Computed values

According to optB86b-vdW, CuNi<sub>2</sub>PdSc<sub>4</sub> (R-3m) (+0.5% biaxial strain in the (10-10) plane) has a DOS near E<sub>F</sub> (about ±0.2 eV) of 0.682 states/eV per atom.
According to r2SCAN, CuGaRhTi (F-43m) has a DOS near E<sub>F</sub> (about ±0.2 eV) of 0.750 states/eV per atom, a Fermi velocity averaged over the Fermi surface of 3.063 10⁵ m/s, an orientationally averaged unscreened plasma frequency of 3.862 eV and a direction-averaged ρλ of 10.88 10⁻¹⁶ Ω m².
According to HSE06, Ta5Mn (P4/mmm) has a DOS near E<sub>F</sub> (about ±0.2 eV) of 0.708 states/eV per atom.
At the PBEsol level, NbRu<sub>2</sub>Ti (P4/mmm) (+3.6% shear strain between [100] and [001]) shows a DOS near E<sub>F</sub> (about ±0.2 eV) of 1.020 states/eV per atom, a Fermi velocity averaged over the Fermi surface of 3.227 10⁵ m/s, an E<sub>strained</sub> − E<sub>unstrained</sub> of 5.422 meV atom⁻¹ and a σ<sub>shear</sub> of 3.179 GPa.
At the PBEsol level, Ga2B2AsSb3 (R3m) shows a DOS near E<sub>F</sub> (about ±0.2 eV) of 0.088 states/eV per atom.
According to r2SCAN, Nb2Zn (I4/mcm) has a DOS near E<sub>F</sub> (about ±0.2 eV) of 0.742 states/eV per atom, an orientationally averaged unscreened plasma frequency of 3.820 eV, an ab-plane unscreened plasma frequency of 3.393 eV, an intraband plasma energy for polarisation parallel to the c axis of 4.556 eV, a direction-averaged ρλ of 12.27 10⁻¹⁶ Ω m² and a ρλ figure of merit for basal-plane transport of 15.51 10⁻¹⁶ Ω m².
At the rSCAN level, GaHfIrRu (F-43m) (on the lattice of TiRuIrGa) shows a DOS near E<sub>F</sub> (about ±0.2 eV) of 0.061 states/eV per atom.
According to WC, CaLa<sub>2</sub>Mg (Fm-3m) has a DOS near E<sub>F</sub> (about ±0.2 eV) of 0.973 states/eV per atom and a Fermi velocity averaged over the Fermi surface of 3.533 10⁵ m/s.